compound; symmetry; case; functional; remark; result
O6Pb2SnTi; R3m, rhombohedral; -0.8% strain applied along the [0001] axis; PBE; -; "hole effective mass mh* harmonically averaged over directions 0.837 m_e; total energy per atom referenced to zero strain 0.536 meV per atom; uniaxial stress σ (positive in tension) -1.396 GPa"
Co2Ni3Si10; I4/mmm, tetragonal; -; revTPSS; doubtful: it includes the strain energy of another functional's geometry; formation energy from the elements -0.52 eV per atom
Ba2MnO6Ta; P4/mmm, tetragonal; -; PBE; -; formation energy from the elements -2.71 eV per atom
CuPt-ordered In0.5Al0.5P; R3m, rhombohedral; (0001) in-plane biaxial strain of -3%; GFN1-xTB (tight binding); -; atomic volume 22.9 A^3/atom
HfZrTiN3; P3m1; +0.5% uniaxial strain along [0001]; LAK; -; density of states within about 0.2 eV of the Fermi energy 0.346 states/eV per atom
rhombohedral Bi; R-3m; +4.5% shear strain between [1-100] and [0001]; WC; doubtful: the k-mesh, or the interpolation on it, may be too coarse; density of states within about 0.2 eV of the Fermi energy 0.072 states/eV per atom
AuBiCuSn; P3m1, trigonal; -; MACE-MPA-0 (machine-learned potential); -; atomic volume 22.8 A^3/atom
Pb4SSeTe2; P3m1; on the lattice of Hg4SSeTe2; r2SCAN; -; "mean NN distance 2.797 Å; average nearest-neighbor distance at the 4-coordinate Pb site 2.833 Å"
O5SbTa; I4mm, tetragonal; -; r2SCAN; doubtful; hole effective mass mh* harmonically averaged over directions 1.450 m_e
BiLi2O6V; R3, rhombohedral; same cell size and shape as Li2NbBiO6; HSE06; -; calculated smallest valence-to-conduction band gap at the same k-point 2.423 eV
zinc tungstate; I41/a, tetragonal; -; LDA; -; calculated smallest valence-to-conduction band gap at the same k-point 2.045 eV
Ca2NiO6V; Fm-3m, cubic; -; PBE+U; -; formation energy from the elements -2.41 eV per atom
ordered Sn0.1Si0.4Ge0.5; Cm, monoclinic; uniaxial [001] strain of -3%, laterally clamped; GFN1-xTB (tight binding); -; "total energy per atom referenced to zero strain 9.461 meV per atom; uniaxial stress σ (positive in tension) -4.313 GPa"
HfN6Ti3Zr2; P3m1, trigonal; (11-20) in-plane biaxial strain of +0.5%; PBE; -; perpendicular strain ε⊥ along the (11-20) normal -0.333 %
ordered ZnSn0.5Ge0.5O3; R3, rhombohedral; (10-10) in-plane biaxial strain of +0.75%; PBE; -; hole effective mass mh* harmonically averaged over directions 2.717 m_e
GeN8Si4Zr; R3m, rhombohedral; (11-20) in-plane biaxial strain of +2%; PBE; -; "total energy per atom referenced to zero strain 10.33 meV per atom; mean biaxial stress (tension positive) 8.135 GPa"